Computed values

| crystal | system | method | remark | ¹⁷O quadrupolar coupling constant C_Q [MHz] |
|---|---|---|---|---|
| InGaZnO4 in a low-density amorphous state at 5.53 g/cm³ | O atom (bonded to 3 In and 1 Zn at 1.97 to 2.24 Å), defect-free, quenched sample 7 | LAK on r2SCAN geometries | such values missed their lab check; a learned potential made the glass | -2.01 |